ordered Ga2Se1.5Te1.5 (Cm, no. 8); WC; hole conductivity effective mass (directional harmonic mean) 0.882 m0
CeCs2I3Br3 (P1, no. 1); GGA-PBEsol; mixing enthalpy with respect to P-3m1 Cs2CeBr6 and P-3m1 Cs2CeI6 4.994 meV atom⁻¹
In2Ga3As2Sb3 (Imm2), (100) surface, 6.5 Å film; HISS (remark: doubtful: it includes the strain energy of another functional's geometry); E_surf 0.61 J/m^2
ordered Mg0.4Zn0.6S (Imm2, no. 44); GGA-PBEsol; ΔHf -1.06 eV atom⁻¹
diplatinum silicide (P31m, no. 157), Al on the Pt site (AlPt) (11-fold site), 1 out of 18; rev-vdW-DF2; N(E) within ~0.4 eV of EF 0.195 states/eV per atom
Rh3Sn4 (R-3m), Ag substituting for Rh (next to 2 Rh and 6 Sn), 1 in 12; HSE; N(E) within ~0.4 eV of EF 0.315 states/eV per atom
Ni5Fe (Amm2, no. 38), Pt on the Fe site (PtFe), 1 out of 6; r²SCAN; substitution energy E_sub 0.04 eV
ZnAg2La (R-3m, no. 166); optB88-vdW; theoretical energy gap 0.00 eV
Ga5AlN3As3 (P31m), (10-10) surface, 10.7 Å film; HSE; theoretical direct gap Eg,dir 0.625 eV
BaSrMg2Bi4 (I4mm), (100) surface, 11.6 Å film; PBEsol+D3(BJ); workfunction 3.34 eV
VZrO4 (P2/c, no. 13), neutral antisite Zr on the vanadium sublattice (Zr_V), supercell size: 24 atoms; r²SCAN+rVV10; theoretical widest gap in the density of states around EF 1.643 eV; theoretical energy gap between occupied and unoccupied states 0.433 eV
ordered TiTa0.5Nb0.5C2 (P4mm, no. 99), (110)-oriented surface, 8.8 Å thin film; GGA-PBEsol; E_surf 1.74 J/m^2